Q: What does PBEsol give for rhombohedral AlGa₃SbAs₃ (R3m) (remark: doubtful: the gap is so narrow that the bands may be inverted)?
A: The directionally averaged hole effective mass (harmonic mean) is 0.071 m_0.

Q: What does r²SCAN+SOC give for a freestanding sheet of Sn₃SSe₅?
A: The directionally averaged hole effective mass (harmonic mean) is 0.445 m_0.